DFT results

Ca3GaO in Pm-3m by PET-OMAD-S (machine-learned potential) -> B0 53 GPa